AuCu3-type UPb3, (111) face, 10.9 Å thick layer | DFT (r2SCAN) (remark: not the ground state; doubtful: the cells may be in different spin or electronic states, so their differences needn't come from the stated change) | surface formation energy 0.17 J m-2
HfTa3C2As2 (P3m1), (11-20) face, 6.6 Å thick layer | PET-OMat-S (machine-learned potential) | surface formation energy 2.08 J m-2
SrCo2N2 (I4/mcm), (100) face, 6.0 Å thick layer | DFT (r2SCAN) | surface formation energy 1.93 J m-2
epsilon-iron monosilicide, (001) face, 4.4 Å thick layer | DFT (r2SCAN) | surface formation energy 1.97 J m-2
ordered Mg0.2Cd0.8Se (I-4), (100) face, 4.8 Å thick layer | DFT (LDA) (remark: doubtful: it includes the strain energy of another functional's geometry) | surface formation energy 0.66 J m-2
HfZr2Rh3 (Immm), (010) face, 8.7 Å thick layer | PET-OMAD-S (machine-learned potential) | surface formation energy 1.96 J m-2
Ca2MoO5 (C2), (100) face, 8.6 Å thick layer | PET-OMAD-S (machine-learned potential) | surface formation energy 0.99 J m-2
Cs2Cd2SPo2 (C2/m), (010) face, 7.1 Å thick layer | r2SCAN+rVV10 (remark: doubtful: it includes the strain energy of another functional's geometry) | surface formation energy 0.37 J m-2
MgNiO3 (Pnma), (100) face, 5.1 Å thick layer | DFT (r2SCAN) | surface formation energy 1.51 J m-2
UCoP2 (P4/nmm), (100) face, 5.5 Å thick layer | DFT (PBEsol) | surface formation energy 1.89 J m-2
Hf3Zr2CN4 (I4/mmm), (110) face, 9.1 Å thick layer | DFT (PBEsol) | surface formation energy 1.71 J m-2
ULa2O6 (P-3m1), (11-20) surface, 7.8 Å film | HISS+SOC (remark: doubtful: it includes the strain energy of another functional's geometry) | surface formation energy 1.00 J m-2
double perovskite Sr2YSbO6, (010) face, 5.9 Å thick layer | MACE-MPA-0 (machine-learned potential) | surface formation energy 1.13 J m-2
Fe5Co3PtNi (P4mm), (110) surface, 5.8 Å film | PET-OMat-S (machine-learned potential) | surface formation energy 2.24 J m-2
CaLaCo4Ge4 (P4/mmm), (101) face, 14.8 Å thick layer | DFT (LDA) (remark: doubtful: it includes the strain energy of another functional's geometry) | surface formation energy 1.70 J m-2
MnB4 (manganese tetraboride) (Pnnm), (010) face, 10.7 Å thick layer | PET-OMat-S (machine-learned potential) | surface formation energy 3.71 J m-2
SrCu2As2 (P4/nmm), (100) face, 10.6 Å thick layer | hybrid DFT (HSE06) (remark: doubtful: it includes the strain energy of another functional's geometry) | surface formation energy 0.75 J m-2
Hf6CN5 (Cmmm), (010) surface, 13.6 Å film | PET-MAD-S 1.6 (machine-learned potential) | surface formation energy 1.36 J m-2
Ni2Ge3O8 (C2/m), (100) face, 9.4 Å thick layer | r2SCAN+rVV10 (remark: doubtful: it includes the strain energy of another functional's geometry) | surface formation energy 0.82 J m-2
ZrTiNi2Ge2 (R3m), (11-20) face, 6.0 Å thick layer | MACE-MPA-0 (machine-learned potential) | surface formation energy 1.80 J m-2
Nb3Rh (Fm-3m), (110) surface, 6.8 Å film | BEEF-vdW (remark: doubtful: it includes the strain energy of another functional's geometry) | surface formation energy 2.37 J m-2
SiGe2N4 (P21/m), (010) face, 7.6 Å thick layer | SCAN (remark: doubtful: it includes the strain energy of another functional's geometry) | surface formation energy 2.50 J m-2
AgTeSe4 (P2/c), (110) face, 4.0 Å thick layer | WC (remark: doubtful: it includes the strain energy of another functional's geometry) | surface formation energy 0.16 J m-2
FeCr2Se4 (C2/m), (110) face, 6.8 Å thick layer | DFT (LDA) (remark: doubtful: it includes the strain energy of another functional's geometry) | surface formation energy 0.98 J m-2
Ta3W2Mo (Cmmm), (010) face, 20.3 Å thick layer | hybrid DFT (HSE06) (remark: doubtful: it includes the strain energy of another functional's geometry) | surface formation energy 3.09 J m-2
Ti4Nb4Ir (I4/mmm), (100) face, 9.6 Å thick layer | SevenNet-l3i5 (machine-learned potential) | surface formation energy 1.56 J m-2
BaNi3 (R-3m), (11-20) face, 12.2 Å thick layer | hybrid DFT (HSE06) (remark: doubtful: it includes the strain energy of another functional's geometry) | surface formation energy 1.09 J m-2
CaAu4Ag2 (I4/mmm), (101) surface, 12.8 Å film | PET-OMat-S (machine-learned potential) | surface formation energy 0.74 J m-2
SrSnS2 (P21/m), (100) face, 4.2 Å thick layer | SCAN+rVV10 (remark: doubtful: it includes the strain energy of another functional's geometry) | surface formation energy 0.55 J m-2
Ir2Rh (I41/amd), (001) face, 11.4 Å thick layer | hybrid DFT (HSE06) (remark: doubtful: it includes the strain energy of another functional's geometry) | surface formation energy 3.02 J m-2
SrLaAg2Ge2 (P-3m1), (11-20) face, 6.8 Å thick layer | DFT (r2SCAN) | surface formation energy 1.08 J m-2
SrRhZn (P4/nmm), (100) surface, 11.2 Å film | r2SCAN+rVV10+SOC | surface formation energy 1.07 J m-2